{"formula": "monoclinic ordered MoS0.5Se1.5", "sg": "Cm", "xc": "HSE06+D3", "energy difference ΔE with respect to the P21/m ordered configuration [meV atom⁻¹]": 4.137}
{"formula": "SbSeCl", "sg": "Pm", "xc": "SG4", "remark": "doubtful: it includes the strain energy of another functional's geometry", "energy difference ΔE with respect to the P21/m ordered configuration [meV atom⁻¹]": 145.0}
{"formula": "AgNCO", "sg": "Pm", "case": "Pm order with 100% unlike pairs", "xc": "HSE06+D3(BJ)", "remark": "doubtful: it includes the strain energy of another functional's geometry", "energy difference ΔE with respect to the P21/m ordered configuration [meV atom⁻¹]": 57.55}
{"formula": "SnPTe3", "sg": "P-1", "xc": "WC", "remark": "doubtful: it includes the strain energy of another functional's geometry", "energy difference ΔE with respect to the P21/m ordered configuration [meV atom⁻¹]": 42.18}
{"formula": "orthorhombic AgAuS", "sg": "Ima2", "case": "P1-ordered, unlike-pair fraction 50%", "xc": "r²SCAN+D3(BJ)", "remark": "doubtful: the cells may differ in a second way, such as a distortion that only some of them made, so their differences needn't come from the stated change", "energy difference ΔE with respect to the P21/m ordered configuration [meV atom⁻¹]": 21.44}
{"formula": "monoclinic TeAsI", "sg": "C2", "xc": "LAK", "remark": "doubtful: it includes the strain energy of another functional's geometry", "energy difference ΔE with respect to the P21/m ordered configuration [meV atom⁻¹]": 85.77}
{"formula": "orthorhombic ordered Sc0.75Al0.25N", "sg": "Cmmm", "xc": "r2SCAN", "energy difference ΔE with respect to the P21/m ordered configuration [meV atom⁻¹]": 18.60}